Calculated properties

We ran DFT (PBEsol) on Ru diffusion along the Σ3(112)[1-10] symmetric tilt GB in fcc Cu (remark: the same calculation in r2SCAN missed its lab check) and found that its Ru_Cu–V_Cu pair migration barrier along [1-10] is 0.74 eV, its Ru_Cu–V_Cu pair migration barrier along [11-1] is 1.08 eV and its diffusion barrier of the Ru interstitial or interstitialcy along [11-1] is 1.08 eV.